First-principles data

[PBEsol on HSE06 geometries] 3C-silicon carbide, vanadium incorporated on the silicon sublattice, 3C polytype, charge 0, spin 1/2, about D2d symmetry, nucleus: V with 4 C at 1.96 Å, part of the defect and with the most spin (remark: transition-metal guests' couplings missed their lab check; not a gapped ground state in this method; the orbital term is left out, and may be large): isotropic hyperfine constant a_iso of vanadium-51 = -39.1 MHz, axial anisotropy (A∥ − A_iso)/2 of the ⁵¹V hyperfine tensor = -59.0 MHz
[PBEsol on HSE06 geometries] wurtzite AlN (space group P63mc), vanadium (V, which isn't a vacancy) on Al's site, charge 0, spin 1, about C3v symmetry, nucleus: V with 4 N at 1.96 to 2.01 Å, part of the defect and with the most spin (remark: transition-metal guests' couplings missed their lab check; the orbital term is left out, and may be large): isotropic hyperfine constant a_iso of vanadium-51 = -85.3 MHz, axial anisotropy (A∥ − A_iso)/2 of the ⁵¹V hyperfine tensor = 13.1 MHz